Within RPBE-D3//r²SCAN+rVV10, NH$_{3}$/Si(111)-(2×2) adatom/rest-atom reconstruction (bare) (0.65 intact molecules per nm²) (remark: the same calculation in r2SCAN+rVV10 missed its lab check) is found to have an E$_{slab}$+ads − E$_{slab}$ − E$_{ads}$,free of -0.61 eV. AlMe3 adsorbed on a free monolayer of MoS2, with one top S in 16 missing (coverage 0.72 per nm², intact) was studied in rev-vdW-DF2//r²SCAN+rVV10 (remark: not checked against measurements; counts from the monomer, though the vapour can be largely dimers), where its E$_{slab}$+ads − E$_{slab}$ − E$_{ads}$,free equals -0.60 eV. NH$_{3}$ adsorbed on amorphous HfO$_{2}$ (F: 6.7 nm⁻²) (0.84 intact molecules per nm²) was studied in ωB97M-V//r²SCAN+rVV10 (remark: not checked against measurements; one small patch, and a learned potential made the glass; the surface is metastable, as it has a lower form; a bond of the surface opens), where its E$_{slab}$+ads − E$_{slab}$ − E$_{ads}$,free equals -1.58 eV. Si(CH3)3(OCH(CH2N(CH3)2)(CH3)) adsorbed on Ni(111) was studied in r²SCAN+rVV10//rev-vdW-DF2 (remark: the same calculation in rev-vdW-DF2 missed its lab check), where its chemisorption or physisorption energy (negative if bound) equals -1.76 eV and its formation energy, gas references CH$_{4}$, NH$_{3}$, H$_{2}$O, SiH$_{4}$ and H$_{2}$ equals 3.24 eV. Within RPBE//rev-vdW-DF2, TaCl4 adsorbed on Al-terminated Al3Ta(110) (remark: the same calculation in rev-vdW-DF2 missed its lab check; the program warned about an electronic state) is found to have a chemisorption or physisorption energy (negative if bound) of -1.90 eV and an E$_{f}$ [reference phases: Ta(s), HCl(g), H$_{2}$(g)] of -4.28 eV. Within HSE06-D3//r²SCAN+rVV10, atomic N adsorbed on dried amorphous SiO2, with strained, exposed Si and 1.4 free OH per nm² (adsorbate surface density 0.69 × 10¹⁸ m⁻²) (remark: the same calculation in r2SCAN+rVV10 missed its lab check; one small patch, and a learned potential made the glass; the surface is metastable, as it has a lower form; a bond of the surface opens) is found to have an E$_{slab}$+ads − E$_{slab}$ − E$_{ads}$,free of -1.84 eV and an adsorption energy with respect to 1/2 N$_{2}$(g) of 3.07 eV. dicobalt hexacarbonyl tert-butylacetylene adsorbed on bare Ir(111) (0.63 intact molecules per nm²) was studied in rev-vdW-DF2 (remark: the same calculation in r2SCAN+rVV10 missed its lab check; at best metastable, as a reacted form is lower in r2SCAN+rVV10), where its E$_{slab}$+ads − E$_{slab}$ − E$_{ads}$,free equals -0.95 eV. Co(Me-amd)2 adsorbed on Co/Si-terminated CoSi(100) precovered with 6.4 Cl per nm² (1.56 nm² cell, Me-amd: N,N'-dimethylacetamidinate) was studied in RPBE//rev-vdW-DF2 (remark: the same calculation in rev-vdW-DF2 missed its lab check on clean surfaces), where its chemisorption or physisorption energy (negative if bound) equals 1.70 eV. MoOF$_{4}$ adsorbed on the Mo (111) facet was studied in r²SCAN+rVV10//rev-vdW-DF2 (remark: the same calculation in rev-vdW-DF2 missed its lab check; some starts fell apart, so it may be short-lived), where its chemisorption or physisorption energy (negative if bound) equals -5.41 eV and its ΔE$_{form}$ (ref. Mo(s), HF(g), H$_{2}$O(g), H$_{2}$(g)) equals -6.65 eV. Within r²SCAN+rVV10, InMe3 adsorbed on hydroxylated wurtzite ZnO(10-10), with 3.0 terminal OH, 3.0 bridging OH and 3.0 H2O per nm² (0.75 intact molecules per nm²) (remark: not checked against measurements; a bond of the surface opens) is found to have an E$_{slab}$+ads − E$_{slab}$ − E$_{ads}$,free of -1.07 eV. an Al(C$_{2}$H$_{5}$)$_{2}$Cl adsorbate on γ-phase TiAl(110) with Al termination was studied in RPBE//rev-vdW-DF2 (remark: the same calculation in rev-vdW-DF2 missed its lab check; some starts fell apart, so it may be short-lived), where its chemisorption or physisorption energy (negative if bound) equals -0.45 eV and its ΔE$_{form}$ (ref. Al(s), CH$_{4}$(g), HCl(g), H$_{2}$(g)) equals 1.69 eV. Within r²SCAN+rVV10, the SiBr$_{4}$/TiN(100) adsorption system with a bare substrate (0.86 intact molecules per nm²) (remark: this method missed its lab check; partly dissociated, with a bond stretched by over 18%; at best metastable, as a reacted form is lower in r2SCAN+rVV10) is found to have an E$_{slab}$+ads − E$_{slab}$ − E$_{ads}$,free of -2.69 eV. SiHF$_{3}$* on Si-terminated Mo$_{5}$Si$_{3}$(110) was studied in RPBE//rev-vdW-DF2 (remark: the same calculation in rev-vdW-DF2 missed its lab check; some starts fell apart, so it may be short-lived), where its chemisorption or physisorption energy (negative if bound) equals 0.10 eV and its E$_{form}$ (ref. HF(g), SiH$_{4}$(g), H$_{2}$(g)) equals -3.42 eV. Within RPBE//rev-vdW-DF2, CH3NCNCH3 adsorbed on Si-terminated CoSi2(111) (remark: the same calculation in rev-vdW-DF2 missed its lab check) is found to have a chemisorption or physisorption energy (negative if bound) of -1.29 eV and an E$_{form}$ (ref. CH$_{4}$(g), NH$_{3}$(g), H$_{2}$(g)) of 4.42 eV. Within ωB97M-V//r²SCAN+rVV10, H$_{2}$O adsorption on GaN(10$\bar{1}$0) bearing Ga–NH$_{2}$ and N–H terminations, one per top atom (1.01 intact molecules per nm²) (remark: not checked against measurements) is found to have an E$_{slab}$+ads − E$_{slab}$ − E$_{ads}$,free of -0.49 eV. Within r²SCAN+rVV10, the BF$_{3}$/MgO(100) adsorption system with a bare substrate (0.71 intact molecules per nm²) (remark: not checked against measurements) is found to have an E$_{slab}$+ads − E$_{slab}$ − E$_{ads}$,free of -2.31 eV.